Simulation summary

Task: estimate the SOGGA result for LaScZn8Ga4 in C2/m (remark: doubtful: it includes the strain energy of another functional's geometry).
Answer: energy of mixing from ScZn4Ga2 and LaZn4Ga2 in the Cmmm structure 12.70 meV/atom